Formula; Case; Functional; Remark; Result
amorphous phase of In-Ga-Zn-O with 1:4:1 cation stoichiometry; "Zn atom (bonded to 4 O; 3.30 Å from the defect) at an O vacancy (charge +2; the missing O was bonded to 2 Ga and 2 Zn; nearest metals Ga at 2.0 Å, Zn at 2.4 Å, Ga at 2.8 Å, Zn at 2.9 Å and Zn at 3.3 Å)"; LAK on r2SCAN geometries; "such values missed their lab check; a learned potential made the glass"; quadrupole coupling C_Q of ⁶⁷Zn 16.8 MHz
amorphous In-Ga-Zn oxide (In:Ga:Zn = 5:1:6); "Zn atom (bonded to 5 O; 3.20 Å from the defect) at an O vacancy with one H 2.7 Å away (charge -1; as H on metal; the missing O was bonded to 2 In and 2 Zn; the metals nearest to the vacant site are In at 1.7 Å, Zn at 1.9 Å, In at 2.0 Å, Zn at 2.7 Å and Ga at 3.6 Å)"; LAK on r2SCAN geometries; "such values missed their lab check; a learned potential made the glass; it may ionize in a larger cell; metals trap two of the electrons, and in HSE06 such forms are almost never as stable as charge +1"; quadrupole coupling C_Q of ⁶⁷Zn 15.1 MHz
amorphous GaZnO_x (Ga/Zn = 1/5); Zn atom (bonded to 4 O at 1.90 to 2.07 Å) (the higher in coupling of 2 such), defect-free, quenched sample 5; LAK on r2SCAN geometries; "such values missed their lab check; a learned potential made the glass"; quadrupole coupling C_Q of ⁶⁷Zn 26.5 MHz
amorphous InZnO_x (In/Zn = 1/5); Zn atom (bonded to 4 O at 1.91 to 2.05 Å) (the higher in coupling of 2 such), defect-free, quenched sample 4; LAK on r2SCAN geometries; "such values missed their lab check; a learned potential made the glass"; quadrupole coupling C_Q of ⁶⁷Zn 23.6 MHz
amorphous InZnO_x (In/Zn = 2/1); "Zn atom (bonded to 4 O; 3.80 Å from the defect) at an O vacancy holding one H (charge -1; as H on metal; the missing O was bonded to 4 In; nearest metals In at 2.0 Å, In at 2.2 Å, In at 2.3 Å, In at 2.6 Å and Zn at 3.5 Å)"; LAK on r2SCAN geometries; "such values missed their lab check; a learned potential made the glass; it may ionize in a larger cell; metals trap two of the electrons, and in HSE06 such forms are almost never as stable as charge +1"; quadrupole coupling C_Q of ⁶⁷Zn 19.5 MHz
amorphous phase of In-Ga-Zn-O with 3:1:2 cation stoichiometry; "Zn atom (bonded to 5 O and 1 H; to 5 O without the defect; 1.81 Å from the defect) at an O vacancy with one H 2.3 Å away (charge -1; as H on metal; the missing O was bonded to 3 In and 1 Ga; the metals nearest to the vacant site are Ga at 1.8 Å, In at 2.1 Å, In at 2.3 Å, In at 2.7 Å and Zn at 3.0 Å)"; DFT-r2SCAN; "such values missed their lab check; a learned potential made the glass; the structure isn't a minimum in HSE06; it may ionize in a larger cell; metals trap two of the electrons, and in HSE06 such forms are almost never as stable as charge +1"; "quadrupole coupling C_Q of ⁶⁷Zn -15.9 MHz; field-gradient asymmetry η 0.14"
amorphous InZnO_x (In/Zn = 1/1); "Zn atom (bonded to 4 O; 3.52 Å from the defect) at an O vacancy (charge 0; the missing O was bonded to 1 In and 2 Zn; nearest metals Zn at 1.4 Å, Zn at 1.7 Å, In at 1.9 Å, Zn at 3.4 Å and Zn at 3.5 Å)"; DFT-r2SCAN; "such values missed their lab check; a learned potential made the glass"; "quadrupole coupling C_Q of ⁶⁷Zn 24.2 MHz; field-gradient asymmetry η 0.72"
amorphous InZnO_x (In/Zn = 1/2); Zn atom (bonded to 4 O at 1.90 to 2.16 Å), defect-free, quenched sample 6; r2SCAN with semicore states; "such values missed their lab check; a learned potential made the glass"; quadrupole coupling C_Q of ⁶⁷Zn -31.0 MHz
amorphous Ga-Zn oxide (Ga:Zn = 5:1); "Zn atom (bonded to 4 O; 3.96 Å from the defect) at an O vacancy holding two H (charge +2; as one H on metal and a hydroxyl; the missing O was bonded to 3 Ga; nearest metals Ga at 1.6 Å, Ga at 2.6 Å, Ga at 3.0 Å, Ga at 3.3 Å and Ga at 3.3 Å)"; HSE06 on r2SCAN geometries; "such values missed their lab check; a learned potential made the glass"; quadrupole coupling C_Q of ⁶⁷Zn 37.8 MHz
amorphous phase of In-Ga-Zn-O with 10:1:1 cation stoichiometry; "Zn atom (bonded to 4 O; to 5 O without the defect; 2.50 Å from the defect) at an O vacancy with one H 2.5 Å away (charge -1; as H on metal; the missing O was bonded to 2 In and 1 Ga; the metals nearest to the vacant site are In at 1.4 Å, Ga at 1.6 Å, In at 2.2 Å, In at 3.2 Å and In at 3.5 Å)"; HSE06 on r2SCAN geometries; "such values missed their lab check; a learned potential made the glass; metals trap two of the electrons, and in HSE06 such forms are almost never as stable as charge +1"; quadrupole coupling C_Q of ⁶⁷Zn 34.2 MHz
amorphous phase of In-Ga-Zn-O with 1:1:4 cation stoichiometry; "Zn atom (bonded to 5 O; 3.98 Å from the defect) at an O vacancy (charge +2; the missing O was bonded to 2 In and 2 Zn; nearest metals Zn at 2.2 Å, Zn at 2.2 Å, Ga at 2.7 Å, In at 2.8 Å and In at 2.9 Å)"; HSE06 on r2SCAN geometries; "such values missed their lab check; a learned potential made the glass"; quadrupole coupling C_Q of ⁶⁷Zn 32.8 MHz
amorphous phase of In-Ga-Zn-O with 2:1:1 cation stoichiometry; "Zn atom (neighbours O at 1.90, 1.92, 2.04 and 2.20 Å; nearest metal Zn at 2.90 Å; 3.39 Å from the defect) at an O vacancy (charge +2; the missing O was bonded to 1 In, 2 Ga and 1 Zn; nearest metals Ga at 2.1 Å, Ga at 2.3 Å, In at 2.7 Å, Ga at 3.0 Å and Zn at 3.0 Å)"; LAK on r2SCAN geometries; "such values missed their lab check; a learned potential made the glass; includes a lasting rearrangement of the glass"; "quadrupole coupling C_Q of ⁶⁷Zn -36.5 MHz; field-gradient asymmetry η 0.34"